Simulation summary

Task: estimate the DFT-LDA result for Co$_{5}$Pd$_{4}$ (I4/mmm).
Answer: theoretical E$_{g}$ 0.0 eV